c-Si, In_Si–O_i center, charge 0, Cs symmetry, local vibrational mode: the 2nd highest of 2, mostly of atoms other than the defect's O; r²SCAN; harmonic wavenumber: 615 cm-1; harmonic wavenumber (64-site cell, one k-point): 623 cm-1; harmonic wavenumber (¹⁸O in place of ¹⁶O at the defect's O): 613 cm-1
α-cristobalite SiO2(101) with 4.9 single silanols per nm², band of the Si-O stretch of OH bonded to Si (mixed with the bend of OH bonded to Si; motion of the slab's own bonds; 4 modes per cell) at the reacting site before the step O-H* + Hf(MeCp)2Me(OMe) → O-Hf(MeCp)2(OMe)* + CH4, 1.6 nm² cell; r²SCAN+rVV10 (remark: such values missed their lab check in r2SCAN+rVV10); harmonic wavenumber (intensity-weighted mean): 915 cm-1; harmonic wavenumber with D in place of H: 868 cm-1